Computed values

- bare RuAl(110), surface Ru atom (bonded to 6 Al and 4 Ru, and to 3 C of the adsorbate; 0.3 Å above the adsorbate-free surface's top heavy atom) beside reacted thiophene (rearranged), coverage 1.00 per nm²: r²SCAN ΔSCF on r²SCAN+rVV10 geometries (remark: its lab check passed, but had no case like this; other products may be lower) Ru 3d5/2 core-level shift with respect to the substrate line 0.56 eV, ΔBE_initial(Ru 3d5/2) vs. substrate peak 0.71 eV, Ru 3d5/2 core-level shift from the substrate line (final-state part only) -0.15 eV